First-principles data

| Formula | Symmetry | Case | Method | Remark | Surface energy σ [J/m²] |
|---|---|---|---|---|---|
| Fe2PtNi4 | Cm | (010) surface, 5.1 Å film | r2SCAN+rVV10 | doubtful: it includes the strain energy of another functional's geometry | 2.65 |
| γ-lithium iron(III) oxide(001) slab | - | t_film = 8.1 Å | rigid-ion Morse (force field) | - | 2.21 |
| gadolinium pyrosilicate(010) slab | P21/c, No. 14 | t_film = 16.5 Å | rigid-ion Morse (force field) | - | 1.05 |
| Ir2ZnGa(110) slab | P4/mmm, No. 123 | t_film = 12.7 Å | WC | doubtful: it includes the strain energy of another functional's geometry | 2.04 |
| MgSc3Ru2(110) slab | P4/mmm, No. 123 | t_film = 9.1 Å | vdW-DF2 | doubtful: it includes the strain energy of another functional's geometry | 1.44 |
| MoIr2(100) slab | Pnma, No. 62 | t_film = 7.1 Å | HSE06 | doubtful: it includes the strain energy of another functional's geometry | 3.36 |
| NaLiNb2Se4(10-10) slab | P-3m1, No. 164 | t_film = 15.1 Å | r2SCAN | - | 1.09 |
| ScPtNiSn(110) slab | F-43m, No. 216 | t_film = 6.8 Å | PBEsol | - | 1.27 |
| K2HOBr(100) slab | P21/m, No. 11 | t_film = 6.3 Å | LDA | doubtful: it includes the strain energy of another functional's geometry | 0.27 |
| La5AuSn2(010) slab | Pbam, No. 55 | t_film = 12.8 Å | r2SCAN+SOC | doubtful: it includes the strain energy of another functional's geometry | 0.90 |
| NiFe2Se4 | C2/m | (001) surface, 15.6 Å film | PET-OMat-S (machine-learned potential) | - | 0.99 |
| Nb2CrRu(110) slab | P4/mmm, No. 123 | t_film = 6.6 Å | PBEsol | - | 2.90 |
| SrLaCoH6(110) slab | F-43m, No. 216 | t_film = 5.1 Å | rMS-RPBEl | doubtful: it includes the strain energy of another functional's geometry | 0.61 |
| HfPdNiAl(11-20) slab | P-6m2, No. 187 | t_film = 4.1 Å | PET-OMat-S (machine-learned potential) | - | 1.74 |
| HfSbTe(100) slab | Immm, No. 71 | t_film = 7.7 Å | AM05 | doubtful: it includes the strain energy of another functional's geometry | 1.20 |
| Ti3AgS6(11-20) slab | R-3, No. 148 | t_film = 5.8 Å | LDA | doubtful: it includes the strain energy of another functional's geometry | 0.77 |
| SrSc4Zn5(110) slab | P4/mmm, No. 123 | t_film = 9.6 Å | r2SCAN+SOC | doubtful: it includes the strain energy of another functional's geometry | 1.12 |
| Hf2ZnN(11-20) slab | R-3m, No. 166 | t_film = 8.0 Å | MACE-MPA-0 (machine-learned potential) | - | 1.75 |
| Zn2Ga2Al3(100) slab | C2/m, No. 12 | t_film = 5.7 Å | PBEsol | - | 0.84 |
| Y2TeS(11-20) slab | P63/mmc, No. 194 | t_film = 4.0 Å | PBEsol | - | 0.91 |
| NiAs-type aluminum phosphide(10-10) slab | - | t_film = 18.6 Å | PBEsol | - | 1.21 |
| MgZrCo2 | Fm-3m | (110) surface, 6.5 Å film | HSE06 | doubtful: it includes the strain energy of another functional's geometry | 2.32 |
| La6ZnBi2(10-10) slab | P-62m, No. 189 | t_film = 15.0 Å | PBEsol | - | 0.91 |
| LaHfAu2Ga2(11-20) slab | P-6m2, No. 187 | t_film = 6.7 Å | PBEsol | - | 1.51 |
| Ag2TlAsS4(001) slab | I222, No. 23 | t_film = 12.1 Å | WC | doubtful: it includes the strain energy of another functional's geometry | 0.21 |
| Rb3AuI2(100) slab | I4/mmm, No. 139 | t_film = 5.1 Å | WC | doubtful: it includes the strain energy of another functional's geometry | 0.17 |
| YbHg2 | P6/mmm | (11-20) surface, 9.7 Å film | HSE06 | doubtful: it includes the strain energy of another functional's geometry | 0.77 |
| TaRh2(001) slab | Cmcm, No. 63 | t_film = 5.8 Å | r2SCAN+SOC | doubtful: it includes the strain energy of another functional's geometry | 2.70 |
| ScPd2Ga(10-10) slab | P63/mmc, No. 194 | t_film = 11.1 Å | PET-OMat-S (machine-learned potential) | - | 1.52 |
| AuAsTe(001) slab | P21/c, No. 14 | t_film = 12.9 Å | PBEsol | - | 0.44 |
| CdHg2Zn2Se5(100) slab | I-4m2, No. 119 | t_film = 8.3 Å | Stillinger-Weber (force field) | - | 0.72 |
| SrFeB(100) slab | P4/nmm, No. 129 | t_film = 5.5 Å | HSE06 | doubtful: it includes the strain energy of another functional's geometry | 1.16 |